Calculated properties

[DFT-r2SCAN] a-InGaZnO4, 11 non-hydroxyl O atoms (those within 4 Å of the defect) at interstitial H (charge +1; as a hydroxyl; nearest metals Zn at 2.3 Å, Zn at 2.3 Å, Zn at 2.6 Å, Zn at 2.6 Å and In at 2.8 Å) (remark: not checked against measurements; a learned potential made the glass; without the cell's charged background, about 0.2 eV higher per unit of positive charge): average initial-state O 1s BE shift vs. the same atoms in the defect-free cell = 0.08 eV